Bi1 Br1 Te1 [P3m1] / r2SCAN+rVV10 / magnetic moment 0.00 μ_B/atom
Ca1 O4 Ti2 [Cmcm] / Boltzmann equation in the hybrid HSE06 (remark: without scattering by spins) / anisotropy factor κ<sub>lat</sub>(max)/κ<sub>lat</sub>(min) at T = 300 K from the BTE with the HSE06 hybrid functional 1.27 / HSE06 Boltzmann-transport lattice thermal conductivity κ<sub>l</sub> along the poorest-conducting direction at 300 K 10.62 W/m-K / directionally averaged HSE06 κ<sub>L</sub> at 300 K 11.7 W/m-K
Cu4 In1 Mg4 Sn3 [P-43m] / DFT (r2SCAN) / calculated density 5.76 g cm⁻³ / formation energy with respect to competing phases 13 meV/atom / E<sub>coh</sub> 3.05 eV/atom / D(E<sub>F</sub>) 0.33 per eV per atom
Al1 F5 Mn1 [Cmcm] / r2SCAN+U / calculated density 3.47 g cm⁻³ / formation energy with respect to competing phases 12 meV/atom [expt.: Al1 F5 Mn1 (Ama2): density 3.52 g/cm³ (pycnometry)]
Ca1 O6 V2 [C2/m] / DFT (r2SCAN) / V/N 14.2 Å^3/atom
O5 Si1 V2 [Fddd] / hybrid DFT (HSE06) / computed band gap 2.99 eV
Be1 Rb2 Sn1 Te4(001) slab [Fddd] / r2SCAN+rVV10 / ionization energy 4.59 eV
ZrTiCl2 [R3m] / vdW-DF-cx / formation enthalpy -1.37 eV/atom
AgTeO3 [P21/m] / DFT (r2SCAN) / calculated density 6.83 g cm⁻³ / formation energy with respect to competing phases -7 meV/atom / E<sub>coh</sub> 3.53 eV/atom
Ba2 Bi1 Mg4 Sb3 [P-3m1] / hybrid DFT (HSE06) / computed band gap 1.28 eV
Ca1 Ge5 P6 Se18 [Pc], gap: HSE06, wavelength: 589, thickness: 500 / r2SCAN+rVV10 with independent particles and HSE06's gap / variation of the optical absorption onset with polarisation 0.08 eV / α at λ = 589 nm 0.00 per μm / maximum theoretical power conversion efficiency (PCE) of a solar absorber layer 500 nm thick 12.6 % / ε<sub>∞</sub> (IPA) 8.54
O5 S2 Sn2 Y2 [I4/mmm] / r2SCAN+rVV10 (remark: or more) / hole effective mass in the heaviest direction 50 m_0